Calculated properties

At the HSE06 level, Cs10Ge4Te3 [P-42m, tetragonal] shows a theoretical least direct gap of 1.68 eV and a theoretical band gap with spin-orbit coupling of 1.65 eV.

According to HSE06, CdBe3Se4 [Pna2_1, orthorhombic] has a theoretical least direct gap of 3.70 eV.